Computed values

[RPBE] single Ta adatom on the Fe(100) surface: shortest adatom–Fe bond length at the global-minimum site = 2.43 Å, adatom z coordinate at its ground-state site, with the clean surface's topmost atom at z = 0 = 1.41 Å, net atomic charge from Bader analysis at the most stable site = 0.33 e, size of the adatom's Hirshfeld spin moment at its lowest-energy binding site = 1.22 Bohr magnetons